formula, symmetry, system, theory, remark, "theoretical electronic band gap (cleaved without relaxation, surfaces far apart) [eV]"
Si, Fd-3m, "cleavage on the (311) plane, cut between atomic planes 0.41 Å apart", r²SCAN, on a k-mesh that may miss the band edges, 0.00